cubic diamond (C), Mg$_\text{C}$–Si$_\text{C}$ pair, charge -1, spin 1/2, about Cs symmetry, nucleus: Si with 4 C at 1.83 to 1.94 Å and 1 Mg at 2.22 Å, part of the defect, 1.94 Å from the atom with the most spin
functional: r2SCAN on HSE06 geometries
remark: the isotropic part lacks core polarization
isotropic HFCC of ²⁹Si: 3.73 MHz
A$_{dip}$(²⁹Si) (A∥ = A$_{iso}$ + 2A_dip): -3.38 MHz